[optB88-vdW] Ti4CdCu intermetallic (Cmmm) (remark: doubtful: it includes the strain energy of another functional's geometry): mixing energy relative to Ti2Cu and Ti2Cd in the I4/mmm structure = 52.34 meV/atom